formula, case, theory, remark, ⁵⁹Co principal A value of smallest magnitude [MHz], cobalt-59 hyperfine coupling tensor eigenvalue with the second-largest absolute value [MHz], cobalt-59 hyperfine interaction tensor eigenvalue of greatest magnitude [MHz], core contribution to the ⁵⁹Co Fermi-contact hyperfine constant [MHz]
alpha-Al2O3, "interstitial cobalt, charge 0, spin 1/2, about C1 symmetry, nucleus: Co with 4 O at 1.91 to 2.24 Å and 1 Al at 2.07 Å, part of the defect and with the most spin", HSE06, "transition-metal guests' couplings missed their lab check; this charge is never the stable one; the orbital term is left out, and may be large", -288, -425, -850, -280